monoclinic Mg2Be2Zn3S7 (space group Cm, No. 8) by HSE06 hybrid DFT -> theoretical smallest direct gap 4.155 eV
MgCdY6Zn4 (space group P4/mmm) by HSE06 hybrid DFT -> V/N 24.4 Å3/atom